Simulation summary

[DD-r²SCAN] 4H-SiC in P63mc, Ir on Si's site, in its lowest form at each charge (remark: not checked against measurements): algebraically smallest eigenvalue of Pij, the elastic dipole tensor, in the 0 charge state (positive if the crystal expands) = 6.5 eV, intermediate eigenvalue of the elastic dipole tensor in charge state 0 (positive for lattice expansion) = 6.5 eV, P1 in the 0 charge state (elastic dipole principal values ordered P1 ≥ P2 ≥ P3, positive for dilatation of the crystal) = 13.7 eV